formula, space group, method, result
SrIrPdIn2, P4/nmm, r²SCAN, "ħω_p (intraband, unscreened) 4.38 eV; minimum unscreened plasma energy over polarizations 3.64 eV; lowest volume plasmon energy E_p 11.17 eV; plasmonic FOM (−Re ε/Im ε) at 633 nm 0.55; opaque-surface solar absorptance α_sol 35 %; visible light transmittance of a 10 nm film 33 %"
MgZr5Zn6, Immm, r²SCAN, "ħω_p (intraband, unscreened) 2.48 eV; minimum unscreened plasma energy over polarizations 1.99 eV; lowest volume plasmon energy E_p 14.83 eV; opaque-surface solar absorptance α_sol 44 %; visible light transmittance of a 10 nm film 21 %; width of the photon-energy range with hyperbolic dispersion 0.00 eV"
MnCo3, Fm-3m, r²SCAN, "ħω_p (intraband, unscreened) 6.16 eV; lowest volume plasmon energy E_p 7.41 eV; plasmonic FOM (−Re ε/Im ε) at 633 nm 0.61; opaque-surface solar absorptance α_sol 35 %; visible light transmittance of a 10 nm film 23 %; average interband contribution to Im(ε) in the 800–2500 nm range 28"
NiPd3Sn2, Ibam, r²SCAN, "ħω_p (intraband, unscreened) 2.94 eV; minimum unscreened plasma energy over polarizations 2.41 eV; lowest volume plasmon energy E_p 14.67 eV; plasmonic FOM (−Re ε/Im ε) at 633 nm 0.34; opaque-surface solar absorptance α_sol 37 %; visible light transmittance of a 10 nm film 25 %"
MgRuAl4, Pmma, r²SCAN, "ħω_p (intraband, unscreened) 3.86 eV; minimum unscreened plasma energy over polarizations 3.66 eV; lowest volume plasmon energy E_p 17.32 eV; opaque-surface solar absorptance α_sol 44 %; visible light transmittance of a 10 nm film 14 %; width of the photon-energy range with hyperbolic dispersion 0.00 eV"
LaCu2SnSb, P4/nmm, r²SCAN, "ħω_p (intraband, unscreened) 2.87 eV; minimum unscreened plasma energy over polarizations 1.22 eV; lowest volume plasmon energy E_p 13.49 eV; opaque-surface solar absorptance α_sol 44 %; visible light transmittance of a 10 nm film 21 %; width of the photon-energy range with hyperbolic dispersion 0.18 eV"
V3Mo3B4, Amm2, r²SCAN, "ħω_p (intraband, unscreened) 3.97 eV; minimum unscreened plasma energy over polarizations 3.43 eV; opaque-surface solar absorptance α_sol 41 %; visible light transmittance of a 10 nm film 19 %; width of the photon-energy range with hyperbolic dispersion 0.00 eV; average interband contribution to Im(ε) in the 800–2500 nm range 45"
ScPdZn2, Fm-3m, r²SCAN, "ħω_p (intraband, unscreened) 5.30 eV; lowest volume plasmon energy E_p 12.76 eV; plasmonic FOM (−Re ε/Im ε) at 633 nm 0.56; opaque-surface solar absorptance α_sol 43 %; visible light transmittance of a 10 nm film 41 %; average interband contribution to Im(ε) in the 800–2500 nm range 18"
LaMg2Pt, Cmcm, r²SCAN, "ħω_p (intraband, unscreened) 3.29 eV; minimum unscreened plasma energy over polarizations 2.23 eV; lowest volume plasmon energy E_p 11.22 eV; plasmonic FOM (−Re ε/Im ε) at 633 nm 0.19; opaque-surface solar absorptance α_sol 41 %; visible light transmittance of a 10 nm film 25 %"
MgRhGa2, P2_1/c, r²SCAN, "ħω_p (intraband, unscreened) 2.50 eV; minimum unscreened plasma energy over polarizations 2.02 eV; lowest volume plasmon energy E_p 15.36 eV; opaque-surface solar absorptance α_sol 46 %; visible light transmittance of a 10 nm film 22 %; width of the photon-energy range with hyperbolic dispersion 0.00 eV"
ThTe2Cl2, C2/m, r2SCAN+rVV10, "ħω_p (intraband, unscreened) 3.16 eV; minimum unscreened plasma energy over polarizations 0.08 eV; lowest volume plasmon energy E_p 0.86 eV; interband transition threshold 0.88 eV; width of the transparency window above the plasmon 0.01 eV; opaque-surface solar absorptance α_sol 65 %"
Y6Sn2BiTe3, C2/m, r2SCAN+rVV10, "ħω_p (intraband, unscreened) 3.02 eV; minimum unscreened plasma energy over polarizations 2.93 eV; lowest volume plasmon energy E_p 0.70 eV; width of the transparency window above the plasmon 0.00 eV; opaque-surface solar absorptance α_sol 61 %; visible light transmittance of a 10 nm film 38 %"
FeNi3, R-3m, r²SCAN, "ħω_p (intraband, unscreened) 6.85 eV; minimum unscreened plasma energy over polarizations 5.94 eV; lowest volume plasmon energy E_p 11.58 eV; plasmonic FOM (−Re ε/Im ε) at 633 nm 0.41; opaque-surface solar absorptance α_sol 30 %; visible light transmittance of a 10 nm film 18 %"
Pd6PtBi2, C2/m, r²SCAN, "ħω_p (intraband, unscreened) 3.92 eV; minimum unscreened plasma energy over polarizations 3.46 eV; plasmonic FOM (−Re ε/Im ε) at 633 nm 0.30; opaque-surface solar absorptance α_sol 36 %; visible light transmittance of a 10 nm film 23 %; width of the photon-energy range with hyperbolic dispersion 0.00 eV"
La6SbAs3S2, C2/m, r2SCAN+rVV10, "ħω_p (intraband, unscreened) 3.47 eV; minimum unscreened plasma energy over polarizations 3.38 eV; lowest volume plasmon energy E_p 1.14 eV; width of the transparency window above the plasmon 0.12 eV; opaque-surface solar absorptance α_sol 66 %; visible light transmittance of a 10 nm film 53 %"
CaY3Zn4, P4/mmm, r²SCAN, "ħω_p (intraband, unscreened) 3.93 eV; minimum unscreened plasma energy over polarizations 3.76 eV; lowest volume plasmon energy E_p 12.52 eV; opaque-surface solar absorptance α_sol 45 %; visible light transmittance of a 10 nm film 28 %; width of the photon-energy range with hyperbolic dispersion 0.00 eV"
Li5Zn2Al2, P-3m1, r²SCAN, "ħω_p (intraband, unscreened) 6.07 eV; minimum unscreened plasma energy over polarizations 5.35 eV; lowest volume plasmon energy E_p 12.34 eV; plasmonic FOM (−Re ε/Im ε) at 633 nm 0.87; opaque-surface solar absorptance α_sol 34 %; visible light transmittance of a 10 nm film 52 %"
Y6GeSi2Se3, C2/m, r²SCAN, "ħω_p (intraband, unscreened) 2.09 eV; minimum unscreened plasma energy over polarizations 1.86 eV; lowest volume plasmon energy E_p 15.52 eV; opaque-surface solar absorptance α_sol 61 %; visible light transmittance of a 10 nm film 43 %; width of the photon-energy range with hyperbolic dispersion 0.00 eV"
Ni2PdZn4, I4/mmm, r²SCAN, "ħω_p (intraband, unscreened) 4.68 eV; minimum unscreened plasma energy over polarizations 4.19 eV; lowest volume plasmon energy E_p 12.91 eV; plasmonic FOM (−Re ε/Im ε) at 633 nm 0.70; opaque-surface solar absorptance α_sol 34 %; visible light transmittance of a 10 nm film 34 %"
La3Ir2In3, P-62m, r²SCAN, "ħω_p (intraband, unscreened) 3.59 eV; minimum unscreened plasma energy over polarizations 3.02 eV; lowest volume plasmon energy E_p 12.31 eV; plasmonic FOM (−Re ε/Im ε) at 633 nm 0.28; opaque-surface solar absorptance α_sol 39 %; visible light transmittance of a 10 nm film 27 %"
NbTeSe, P3m1, r2SCAN+rVV10, "ħω_p (intraband, unscreened) 3.74 eV; minimum unscreened plasma energy over polarizations 2.32 eV; lowest volume plasmon energy E_p 19.38 eV; opaque-surface solar absorptance α_sol 56 %; visible light transmittance of a 10 nm film 52 %; width of the photon-energy range with hyperbolic dispersion 0.00 eV"
ScZr2B6, P6/mmm, r²SCAN, "ħω_p (intraband, unscreened) 5.16 eV; minimum unscreened plasma energy over polarizations 4.88 eV; lowest volume plasmon energy E_p 20.49 eV; opaque-surface solar absorptance α_sol 50 %; visible light transmittance of a 10 nm film 25 %; width of the photon-energy range with hyperbolic dispersion 0.00 eV"
Zr2Co3Ni, R-3m, r²SCAN, "ħω_p (intraband, unscreened) 3.45 eV; lowest volume plasmon energy E_p 16.14 eV; plasmonic FOM (−Re ε/Im ε) at 633 nm 0.14; opaque-surface solar absorptance α_sol 37 %; visible light transmittance of a 10 nm film 18 %; width of the photon-energy range with hyperbolic dispersion 0.00 eV"
MgCo4Zn8, I4/mmm, r²SCAN, "ħω_p (intraband, unscreened) 5.14 eV; minimum unscreened plasma energy over polarizations 3.95 eV; lowest volume plasmon energy E_p 13.19 eV; plasmonic FOM (−Re ε/Im ε) at 633 nm 0.05; opaque-surface solar absorptance α_sol 40 %; visible light transmittance of a 10 nm film 25 %"